First-principles data

ordered ZnTe$_{0.25}$Se$_{0.5}$S$_{0.25}$ (P$\bar{4}$2m, no. 111)
functional: PET-OMAD-S (machine-learned potential)
enthalpy of formation: -0.61 eV atom⁻¹

Lu2TaNbO8 (P2)
functional: GGA-PBEsol
orientationally averaged effective hole mass (harmonic average): 1.721 m₀

CoNiRu (P2$_1$/m, no. 11)
functional: RPBE
density of states within about 0.2 eV of the Fermi energy: 1.404 states/eV per atom
spin polarisation near the Fermi level: -16.97 %
maximum site-projected spin moment: 1.191 μ_B

NbO$_4$Zr (P4/mmm, no. 123)
functional: GGA-PBEsol
calculated bandgap: 0.00 eV

As$_4$CdSY$_4$ (R3m, no. 160)
functional: PET-MAD-S 1.6 (machine-learned potential)
cell volume per atom: 32.0 Å^3/atom

(100)-oriented GaIn$_2$P$_3$ surface (I$\bar{4}$m2, no. 119), film 10.1 angstroms in thickness
functional: SevenNet-0 (machine-learned potential)
surface energy per unit area: 0.56 J m-2

graphite (C) (P63/mmc), neutral H interstitial, 36-atom cell, from the pure elements
functional: optB88-vdW
remark: doubtful: it includes the strain energy of another functional's geometry
formation energy E$_f$: 1.48 eV

(100)-oriented O$_2$Zr surface (P4$_2$/nmc, no. 137), film 9.1 angstroms in thickness
functional: revTPSS
remark: doubtful: it includes the strain energy of another functional's geometry
surface energy per unit area: 1.47 J m-2
experimental value: O2Zr (tetragonal, P42/nmc): mean surface energy 0.9 J/m² (powder, nanostructure, surface enthalpy, nanocrystalline, area from XRD crystallite size, oxide melt solution calorimetry)

(10$\bar{1}$0)-oriented hexagonal close-packed Pb surface, film 17.9 angstroms in thickness
functional: MACE-MPA-0 (machine-learned potential)
surface energy per unit area: 0.27 J m-2
experimental value: Pb (fcc, Fm-3m): mean surface energy 0.56 J/m²

rhombohedral S$_2$W, Sb$_{\mathrm{S}}$ (site 1 of 2), doped with 12.5% antimony
functional: PBE+D3(BJ)
a-axis lattice constant: 3.191 Å
mean dopant–neighbour distance over the 3 closest atoms: 2.749 Å
relative change in volume per atom: 2.658 %

B2 LuAu (Pm-3m)
functional: GGA-PBEsol
density of states within about 0.2 eV of the Fermi energy: 0.482 states/eV per atom
average Fermi velocity: 7.204 10⁵ m/s

AgAuPd$_4$Sn$_4$ (Pm, no. 6)
functional: r²SCAN
enthalpy of formation: -0.35 eV atom⁻¹

GaS (R$\bar{3}$m, no. 166), 2D form, 3-layer
functional: PBE+D3(BJ)
electron affinity: 3.88 eV

FeGeNi$_2$ (P4/mmm, no. 123)
functional: r²SCAN+rVV10
remark: not the ground state
density of states within about 0.4 eV of the Fermi energy: 0.607 states/eV per atom
spin polarisation near the Fermi level: -22.31 %
maximum site-projected spin moment: 2.621 μ_B

Bi$_3$GeSbSe$_7$ (P3m1, no. 156), neutral Sb$_{\mathrm{i}}$, 36-atom simulation cell, with respect to the elemental phases
functional: r²SCAN+rVV10
formation energy E$_f$: 2.81 eV

CsKBr2 (P-3m1), (11-20) surface, 9.4 Å film
functional: PET-OMat-S (machine-learned potential)
surface energy per unit area: 0.15 J m-2